DFT results

a half-Heusler TiFeSb(1 1 0) slab was studied in r2SCAN meta-GGA, where its E_surf equals 1.52 J m⁻².